First-principles data

With r2SCAN, we obtain for the Rh_{Zn} defect in IGZO [R3m] (remark: the spin is unsure) a number of unpaired electrons (q = +3) of 0.0, a number of unpaired electrons (q = +2) of 1, a number of unpaired electrons (q = +1) of 2, a number of unpaired electrons (q = 0) of 1, a m_loc(Rh), q = +2, PAW-sphere projection of 0.64 Bohr magnetons and a m_loc(Rh), q = +1, PAW-sphere projection of 1.42 Bohr magnetons.
Calculations on the Co_{Y} defect in yttrium aluminum nitride (YAl3N4) [Cm] (atomically ordered alloy) with r2SCAN yield a number of unpaired electrons (q = +2) of 0.0, a number of unpaired electrons (q = 0) of 4, a number of unpaired electrons (q = -1) of 3, a m_loc(Co), q = 0, PAW-sphere projection of 2.76 Bohr magnetons and a m_loc(Co), q = -1, PAW-sphere projection of 2.45 Bohr magnetons.
Calculations on C on Si's site in α-Si3N4 [P31c] (on the 6c site with 4 N neighbours at a mean 1.74 Å) with r2SCAN yield a number of unpaired electrons (q = 0) of 0.0, a number of unpaired electrons (q = -1) of 1, a number of unpaired electrons (q = -2) of 0.0 and a m_loc(C), q = -1, PAW-sphere projection of 0.47 Bohr magnetons.
Calculations on the Ru_{Y} defect in cubic yttrium(III) oxide (Wyckoff 8a site, 6-fold coordinated by O, mean neighbour distance 2.28 Å) with r2SCAN (remark: the spin is unsure) yield a number of unpaired electrons (q = +4) of 1, a number of unpaired electrons (q = +3) of 2, a number of unpaired electrons (q = +2) of 3, a number of unpaired electrons (q = +1) of 2, a number of unpaired electrons (q = 0) of 1 and a number of unpaired electrons (q = -1) of 0.0.
Calculations on the Si_{i} defect in B-tantalum(V) oxide [C2/c] with r2SCAN (remark: a lower state may be missing) yield a number of unpaired electrons (q = +4) of 0.0 and a number of unpaired electrons (q = +3) of 1.
Calculations on the Cu_{Al} defect in ordered In0.75Al0.25As [P-43m] (atomically ordered alloy) with r²SCAN+rVV10 (remark: the spin is unsure) yield a number of unpaired electrons (q = -1) of 1, a number of unpaired electrons (q = -2) of 0.0 and a m_loc(Cu), q = -1, PAW-sphere projection of 0.22 Bohr magnetons.
Calculations on interstitial Mn in ZrO2 [P42/nmc] with r2SCAN (remark: a lower state may be missing) yield a number of unpaired electrons (q = +7) of 2, a number of unpaired electrons (q = +6) of 3, a number of unpaired electrons (q = +4) of 3, a number of unpaired electrons (q = +3) of 2, a number of unpaired electrons (q = +1) of 4 and a number of unpaired electrons (q = 0) of 3.
With r2SCAN, we obtain for the Co_{Ge} defect in zinc-blende Ge0.5Si0.5 a number of unpaired electrons (q = +1) of 0.0, a number of unpaired electrons (q = 0) of 1, a number of unpaired electrons (q = -2) of 1, a m_loc(Co), q = 0, PAW-sphere projection of 0.74 Bohr magnetons and a m_loc(Co), q = -2, PAW-sphere projection of 0.68 Bohr magnetons.
With r2SCAN, we obtain for the Ni_{C} defect in cubic diamond (carbon) a number of unpaired electrons (q = +2) of 0.0, a number of unpaired electrons (q = +1) of 1, a number of unpaired electrons (q = -1) of 3, a number of unpaired electrons (q = -2) of 2, a m_loc(Ni), q = +1, PAW-sphere projection of 0.39 Bohr magnetons and a m_loc(Ni), q = -1, PAW-sphere projection of 1.40 Bohr magnetons.
Calculations on the Ru_{W} defect in tungstic oxide [P21/c] with r2SCAN (remark: the spin is unsure) yield a number of unpaired electrons (q = +2) of 0.0, a number of unpaired electrons (q = +1) of 1, a number of unpaired electrons (q = 0) of 2, a number of unpaired electrons (q = -1) of 3, a number of unpaired electrons (q = -2) of 2 and a m_loc(Ru), q = +1, PAW-sphere projection of 0.53 Bohr magnetons.
Calculations on the O_{i} defect in hexagonal indium mononitride with r2SCAN (remark: the spin is unsure; a lower state may be missing) yield a number of unpaired electrons (q = +2) of 2, a number of unpaired electrons (q = +1) of 1, a m_loc(O), q = +2, PAW-sphere projection of 0.40 Bohr magnetons and a m_loc(O), q = +1, PAW-sphere projection of 0.15 Bohr magnetons.
With r2SCAN, we obtain for the N_{O} defect in cubic cerium(IV) oxide a number of unpaired electrons (q = +5) of 0.0, a number of unpaired electrons (q = +4) of 1, a number of unpaired electrons (q = +2) of 1, a number of unpaired electrons (q = +1) of 0.0 and a number of unpaired electrons (q = -1) of 0.0.